DFT results

1. Zr₆FeAl₂ (P6̄2m, hexagonal), neutral antisite Fe on the Zr sublattice (13-fold site), 27-atom supercell, referenced to the pure elements: PET-OMat-S (machine-learned potential) formation energy 1.38 eV
2. MgZr₅In₆ (P1̄, triclinic), neutral missing Zr atom (next to 8 In, 1 Mg and 3 Zr), 24-atom supercell, referenced to the pure elements: HSE06 (remark: doubtful: it includes the strain energy of another functional's geometry) formation energy 1.25 eV
3. ZrPdZn₁₁ (P1̄, triclinic), neutral antisite Pd on the Zn sublattice (next to 1 Pd, 9 Zn and 2 Zr), cell size N_atoms = 26: r2SCAN density of states within about 0.4 eV of the Fermi level 0.324 states/eV per atom
4. Ni₂Mn₃O₈ (C2/m, monoclinic), substitutional Cu on the Ni site, site fraction 1/8: HSE06 substitution energy 1.72 eV
5. tetragonal ZrAl₃: r2SCAN lattice constant a 3.998 Å, lattice constant c 17.22 Å, density 4.155 g/cm³, mean distance to the nearest neighbour 2.828 Å, shortest distance between two atoms 2.827 Å; vs expt.: a = 4.01, c = 17.29 Å (ZrAl3 type (D0_23)), density 4.1 g/cm³ (tetragonal)
6. Pb2VO4 (I4/mmm): r²SCAN+rVV10 net magnetic moment 0.14 μB/atom
7. Mn₃FeZn₂Al₂ (Fmmm, orthorhombic): PBEsol+DMFT theoretical band gap 0.00 eV
8. beta-Nb₂C, substitutional Cr on the Nb site, site fraction 1/18: HSE06 density of states within about 0.4 eV of the Fermi level 0.327 states/eV per atom
9. Ti₃TaIn₂C₂ (P3m1, trigonal), substitutional Nb on the Ta site, site fraction 1/4: HSE06 (remark: doubtful: it includes the strain energy of another functional's geometry) substitution energy -0.06 eV
10. VPdAu (I4mm), (110) surface, 13.6 Å film: r2SCAN mean distance to the nearest neighbour 2.681 Å, distance between the film's outermost nuclei 12.33 Å, shortest distance between two atoms 2.628 Å
11. SrSc₂In₃ (P4/mmm, tetragonal), neutral missing Sc atom, cell size N_atoms = 24: r2SCAN density of states within about 0.4 eV of the Fermi level 0.613 states/eV per atom
12. Sc₄BiTe₂S (Pmmm, orthorhombic): vdW-DF-cx density of states within about 0.4 eV of the Fermi level 0.630 states/eV per atom